GeNbRh (F-43m, #216) / PET-OMAD-S (machine-learned potential) / speed of sound (longitudinal, polycrystalline): 5.810 km s⁻¹ / isotropic aggregate V_S: 2.993 km s⁻¹ / Debye temperature derived from elastic moduli: 386.9 K
CoFeTa4 (I422, #97) / EAM (force field) / wavenumber of the lowest-lying optical phonon at the Brillouin zone centre (negative if imaginary): 70.99 cm⁻¹
Hf2CO (I41/amd) / SevenNet-l3i5 (machine-learned potential) / Hill shear modulus: 110.8 GPa / VRH Young's modulus: 291.3 GPa / elastic stiffness constant C11: 509.6 GPa / elastic stiffness constant C12: 188.4 GPa / elastic stiffness constant C13: 137.0 GPa / elastic stiffness constant C33: 429.3 GPa
CNb2Sb MAX phase (P63/mmc, #194) / DFT-PBEsol / wavenumber of the lowest-lying optical phonon at the Brillouin zone centre (negative if imaginary): 85.17 cm⁻¹ / basal-plane resistivity due to electron-phonon scattering at 300 K: 39.60 μΩ-cm / phonon-limited electrical resistivity ρ_c at 300 K: 23.39 μΩ-cm / electron-phonon coupling strength λ: 0.653 / electron mean free path λ (300 K): 4.242 nm
Cu2GaInSe4 (I-4, #82) / r2SCAN+D3(BJ) / static dielectric constant: 11
InGa5B2N8 (R3m) / MACE-MPA-0 (machine-learned potential) / wavenumber of the lowest-lying optical phonon at the Brillouin zone centre (negative if imaginary): 47.34 cm⁻¹
Ge2Sn2Sr (P-3m1, #164) / WC / wavenumber of the lowest-lying optical phonon at the Brillouin zone centre (negative if imaginary): 69.34 cm⁻¹
TaNiGa (I4mm) / DFT-r2SCAN / density of states N(E) averaged over approximately E_F ± 0.2 eV: 0.483 states/eV per atom / ⟨v_F⟩: 5.009 10⁵ m/s / direction-averaged Drude plasma frequency: 5.047 eV / ħω_p,ab: 4.973 eV / Drude ħω_p (c-axis component): 5.192 eV / orientationally averaged ρλ figure of merit: 10.76 10⁻¹⁶ Ω m²